Formula	Symmetry	System	Functional	Remark	Density of states within about 0.4 eV of the Fermi level [states/eV per atom]
Mg3Al4	C2/m	Zn substituting for Al (next to 6 Al and 6 Mg), 5% Zn	PBEsol	doubtful: the cells may differ in a second way, such as a distortion that only some of them made, so their differences needn't come from the stated change	0.410
Ti3Nb3Al2C4	P3m1	N substituting for C (site 2 of 4), 8.33% N	PBEsol	-	0.335